- gas-phase reaction e + W(CO)5(PH3) → PH3⁺ + W(CO)5 + 2e: B2GP-PLYP-D3(BJ)//ωB97X-D3(BJ) (remark: not checked against measurements) thermodynamic threshold (T = 0 K) 11.56 eV
- the gas-phase dissociative ionization e⁻ + SnH3(SMe) → SnH3⁺ + SMe + 2 e⁻: r²SCAN-D4//ωB97X-D3(BJ) (remark: not checked against measurements) thermodynamic threshold (T = 0 K) 10.51 eV
- dissociative electron attachment to gas-phase CH2FCH2 producing CH2F⁻ and CH2, parent molecule: 2-fluoroethyl radical: CCSD(T)//ωB97X-D3(BJ) (remark: not checked against measurements) thermodynamic threshold (T = 0 K) 4.06 eV
- dissociative (e,2e) reaction of gas-phase SnClBr leading to neutral SnBr and the Cl⁺ ion: PBE0-D3(BJ)//ωB97X-D3(BJ) (remark: not checked against measurements) thermodynamic threshold (T = 0 K) 16.85 eV
- the gas-phase dissociative electron attachment e⁻ + C6H5F → C6H4F⁻ (SMILES Fc1[c]cccc1) + H, parent molecule: fluorobenzene: ωB97M-V//ωB97X-D3(BJ) (remark: not checked against measurements) thermodynamic threshold (T = 0 K) 3.17 eV
- gas-phase ion-pair formation e⁻ + Zr(NCO)(OMe)3 → Zr(OMe)3⁺ + NCO⁻ + e⁻: r²SCAN-D4//ωB97X-D3(BJ) (remark: not checked against measurements) thermodynamic threshold (T = 0 K) 7.62 eV
- gas-phase dissociative electron attachment e⁻ + GaH2(OMe) → GaH2 + OCH3⁻: ωB97M-V//ωB97X-D3(BJ) (remark: not checked against measurements) thermodynamic threshold (T = 0 K) 2.48 eV
- gas-phase dissociative ionization e⁻ + IrCp(C4H6) → IrCp + 1,3-C4H6⁺ + 2 e⁻, ligand: butadiene: PBE0-D3(BJ)//ωB97X-D3(BJ) (remark: not checked against measurements) thermodynamic threshold (T = 0 K) 13.48 eV
- the gas-phase dissociative electron attachment e⁻ + GaFBr2 → GaBr2 + F⁻: B2GP-PLYP-D3(BJ)//ωB97X-D3(BJ) (remark: not checked against measurements) thermodynamic threshold (T = 0 K) 1.75 eV
- gas-phase reaction e + PH2(NCO) → NCO⁺ + PH2 + 2e: ωB97M-V//ωB97X-D3(BJ) (remark: not checked against measurements) thermodynamic threshold (T = 0 K) 15.26 eV
- gas-phase dissociative ionization e⁻ + MoCpBr → MoBr⁺ + Cp + 2 e⁻: CCSD(T)//ωB97X-D3(BJ) (remark: not checked against measurements) thermodynamic threshold (T = 0 K) 12.09 eV
- gas-phase ion-pair formation e⁻ + GeH3(SMe) → GeH2(SMe)⁺ + H⁻ + e⁻: PBE0-D3(BJ)//ωB97X-D3(BJ) (remark: not checked against measurements) thermodynamic threshold (T = 0 K) 9.73 eV